Calculated properties

At the r²SCAN ΔSCF on r²SCAN+rVV10 geometries level, an N atom (bonded to 2 C and Si) of intact adsorbed SiH(NMe2)3 on clean (0001) surface of β-Si3N4 (coverage 0.67 × 10¹⁴ cm⁻²) (remark: its lab check passed, but had no case like this; the surface is metastable, as it has a lower form; at best metastable, as a reacted form is lower) shows a N 1s core-level binding energy (CLBE, from the surface's pre-adsorption vacuum level, aligned to one measured peak) of 404.77 eV, a N 1s chemical shift referenced to the substrate's own N 1s line of 2.14 eV, a ΔBE_initial(N 1s) vs. substrate peak of 1.38 eV and a N 1s core-level shift from the substrate line (final-state part only) of 0.76 eV.